formula & space group & system & measured & functional & theoretical band-gap energy [eV] \\
\hline
rhombohedral titanium (Ti) & #166 & (112̄0) surface plane, 4.3 Å slab & bulk Ti (hexagonal): band gap = 0 eV (a metal, no gap) & r2SCAN & 0.00 \\
LaSnO & P4/nmm & (100) surface, 4.0 Å film & - & HSEsol & 0.00 \\
rhombohedral SrMg₂Zn₂In₂(112̄0) surface & #166 & 9.2 Å slab & - & r2SCAN & 0.00 \\
orthorhombic MgSc₂In(110) surface & #47 & 7.7 Å slab & - & HSE06 & 0.00 \\
rhombohedral CsLiTlBi(112̄0) surface & #160 & 9.8 Å slab & - & HSE06 & 0.84 \\
monoclinic HfPt₃Se₈ & #12 & - & - & r2SCAN+D3(BJ) & 0.24 \\
rhombohedral ZnSnS₃ & #148 & - & - & HSE06+D3 & 2.27 \\
tetragonal AgZn₂GaO₄(100) surface & #121 & 9.6 Å slab & - & HSE06 & 1.93 \\
tetragonal BaMnRhP₂(100) surface & #119 & 7.8 Å slab & - & r2SCAN & 0.00 \\
rhombohedral RhPtCu₂(112̄0) surface & #160 & 8.0 Å slab & - & HSE12 & 0.00 \\
Ti2Se3 & P21/m & (010) surface, 3.5 Å film & - & GAM & 0.00 \\
rhombohedral YZnPS & #166 & isolated sheet, 1L & - & HISS & 2.21 \\